{"formula": "zinc-blende phase of Al0.67Sc0.33N in which calcium substitutes for 2.08% of the cations and oxygen for 2.08% of the anions", "case": "stress-free, one quasi-random Al31Sc16CaN47O cell", "xc": "r2SCAN+rVV10", "average effective coordination number of Al": 4.0, "mean bond length around Al [Å]": 1.912, "average effective coordination number of Sc": 4.0, "mean bond length around Sc [Å]": 2.072, "average effective coordination number of Ca": 4.0, "mean bond length around Ca [Å]": 2.227}
{"formula": "monoclinic (P21/c) ZrO2 with Al on 6.25% of the cation sites, Sc on 6.25% of the cation sites and compensating vacancies on 3.12% of the O sites", "case": "stress-free, one quasi-random Zr28Al2Sc2O62 cell", "xc": "r2SCAN+rVV10", "average effective coordination number of Al": 5.3, "mean bond length around Al [Å]": 1.918, "average effective coordination number of Zr": 6.5, "mean bond length around Zr [Å]": 2.130, "average effective coordination number of Sc": 6.7, "mean bond length around Sc [Å]": 2.156}
{"formula": "lanthanum-doped AlN, hexagonal BN-like polymorph with planarity enforced, 16.7% cation-site doping", "case": "clamped to the wurtzite phase's (0001) plane at -2% biaxial strain, one quasi-random Al40La8N48 cell", "xc": "r2SCAN+rVV10", "average effective coordination number of Al": 3.5, "mean bond length around Al [Å]": 1.850, "average effective coordination number of La": 3.8, "mean bond length around La [Å]": 2.331, "average effective coordination number of N": 3.0, "mean bond length around N [Å]": 1.854}
{"formula": "yttrium-doped Al0.75Sc0.25N, hexagonal BN-like polymorph with planarity enforced, 16.7% cation-site doping", "case": "clamped to the wurtzite phase's (0001) plane at 0% biaxial strain, one quasi-random Al28Sc12Y8N48 cell", "xc": "r2SCAN+rVV10", "average effective coordination number of Al": 3.4, "mean bond length around Al [Å]": 1.871, "average effective coordination number of Y": 4.4, "mean bond length around Y [Å]": 2.190, "average effective coordination number of Sc": 4.3, "mean bond length around Sc [Å]": 2.066}
{"formula": "Hf0.5Zr0.5O2 in the polar orthorhombic Pca2_1 structure with La replacing 6.25% and Al replacing 6.25% of the cations, charge-balanced by vacancies on 3.12% of the O sites", "case": "stress-free, one quasi-random Hf14Zr14La2Al2O62 cell", "xc": "r2SCAN+rVV10", "remark": "the polar phase is strongly distorted", "average effective coordination number of Al": 4.8, "mean bond length around Al [Å]": 1.888, "average effective coordination number of O": 3.1, "mean bond length around O [Å]": 2.114}
{"formula": "polar orthorhombic (Pca21) HfO2 with Al on 6.25% of the cation sites and compensating vacancies on 1.56% of the O sites", "case": "(111) film at -1% biaxial strain, one quasi-random Hf30Al2O63 cell", "xc": "r2SCAN+rVV10", "average effective coordination number of Al": 5.0, "mean bond length around Al [Å]": 1.895, "average effective coordination number of Hf": 6.6, "mean bond length around Hf [Å]": 2.117, "average effective coordination number of O": 3.3, "mean bond length around O [Å]": 2.101}
{"formula": "monoclinic (P21/c) Hf0.5Zr0.5O2 with Al on 6.25% of the cation sites and compensating vacancies on 1.56% of the O sites", "case": "clamped to the polar phase's (111) plane at +1% biaxial strain, in its own lowest orientation, one quasi-random Hf15Zr15Al2O63 cell", "xc": "r2SCAN+rVV10", "remark": "the monoclinic phase is strongly distorted", "average effective coordination number of Al": 5.1, "mean bond length around Al [Å]": 1.911, "average effective coordination number of Hf": 6.2, "mean bond length around Hf [Å]": 2.114, "average effective coordination number of Zr": 6.0, "mean bond length around Zr [Å]": 2.121}
{"formula": "(Ca, Ta)-codoped AlN in the rocksalt structure (33.3% and 16.7% of cation sites, respectively)", "case": "stress-free, one quasi-random Al24Ca16Ta8N48 cell", "xc": "r2SCAN+rVV10", "average effective coordination number of Al": 4.5, "mean bond length around Al [Å]": 1.998, "average effective coordination number of Ta": 5.0, "mean bond length around Ta [Å]": 2.062, "average effective coordination number of Ca": 5.5, "mean bond length around Ca [Å]": 2.384}
{"formula": "wz-AlN:Li,Hf with 12.5% Li and 25% Hf as percentages of all cation sites", "case": "stress-free, one quasi-random Al30Hf12Li6N48 cell", "xc": "r2SCAN+rVV10", "average effective coordination number of Al": 3.9, "mean bond length around Al [Å]": 1.903, "average effective coordination number of Li": 3.8, "mean bond length around Li [Å]": 2.080, "average effective coordination number of Hf": 4.1, "mean bond length around Hf [Å]": 2.047}
{"formula": "(Zn, Zr)-codoped AlN in the rocksalt structure (25% and 25% of cation sites, respectively)", "case": "stress-free, one quasi-random Al24Zn12Zr12N48 cell", "xc": "r2SCAN+rVV10", "average effective coordination number of Al": 5.6, "mean bond length around Al [Å]": 2.060, "average effective coordination number of Zr": 5.8, "mean bond length around Zr [Å]": 2.176, "average effective coordination number of Zn": 5.5, "mean bond length around Zn [Å]": 2.188}
{"formula": "monoclinic (P21/c) ZrO2 with Al on 6.25% of the cation sites and compensating vacancies on 1.56% of the O sites", "case": "clamped to the polar phase's (001) plane at +3% biaxial strain, in its own lowest orientation, one quasi-random Zr30Al2O63 cell", "xc": "r2SCAN+rVV10", "average effective coordination number of Al": 5.0, "mean bond length around Al [Å]": 1.915, "average effective coordination number of Zr": 6.4, "mean bond length around Zr [Å]": 2.136, "average effective coordination number of O": 3.3, "mean bond length around O [Å]": 2.122}
{"formula": "zirconium-doped, cation-deficient Al0.75Sc0.25N, hexagonal BN-like polymorph with planarity enforced, 18.8% dopant and 6.25% compensating vacancies on cation sites", "case": "stress-free, one quasi-random Al24Sc12Zr9N48 cell", "xc": "r2SCAN+rVV10", "average effective coordination number of Al": 4.1, "mean bond length around Al [Å]": 1.957, "average effective coordination number of Zr": 4.7, "mean bond length around Zr [Å]": 2.108, "average effective coordination number of Sc": 4.7, "mean bond length around Sc [Å]": 2.118}